Calculations on orthorhombic antiperovskite Ba3SiO with r2SCAN meta-GGA yield a r2SCAN full-QHA average linear CTE at 300 K of 15.0 ppm/K and a percentage of the positive CTE contribution offset by negative-Grüneisen modes at 300 K (r2SCAN) of 0.00 %.
With r2SCAN meta-GGA, we obtain for alpha-Pt2Si a r2SCAN full-QHA average linear CTE at 300 K of 8.6 ppm/K and a percentage of the positive CTE contribution offset by negative-Grüneisen modes at 300 K (r2SCAN) of 0.00 %.
Calculations on Cr3B4 (Immm) with r2SCAN meta-GGA yield a r2SCAN full-QHA average linear CTE at 300 K of 6.1 ppm/K and a percentage of the positive CTE contribution offset by negative-Grüneisen modes at 300 K (r2SCAN) of 0.00 %. Experimentally, it has a linear thermal expansion coefficient of 11.8 10⁻⁶/K (Ta3B4 type).
With r2SCAN+rVV10, we obtain for PaSc (P-6m2) a r2SCAN full-QHA average linear CTE at 300 K of 9.1 ppm/K, a percentage of the positive CTE contribution offset by negative-Grüneisen modes at 300 K (r2SCAN) of 0.00 % and an Eα² at 300 K (Young's modulus E, mean linear CTE α from dispersion-corrected r2SCAN) of 8.5 J/(m³ K²).